When a defect pair of interstitial N and interstitial N in alpha-GaN (charge 0, C1 symmetry, local vibrational mode: the 6th highest of 7 found about its light atoms, shared by the defect's N and N, in a phonon gap) is calculated with r²SCAN, the share of the mode's kinetic energy (on a Ga 1.89 Å from the defect's N) is 0.04, the share of the mode's kinetic energy (on a Ga 2.03 Å from the defect's N) is 0.03, the share of the mode's kinetic energy (on a nearby Ga, the lower in share of 2 such) is 0.03 and the angle of the motion from the c axis (for the other of the defect's two N) is 46 degrees.